Computed values

Formula, Symmetry, Theory, Density ρ [g/cc], Average nearest-neighbor distance [angstrom], Lattice parameter a [angstrom], Average nearest-neighbor distance at the 6-coordinate Au site [angstrom]
Cs₂PdAuF₆, Fm3̄m, PBE, 6.212, 2.362, 9.006, 2.379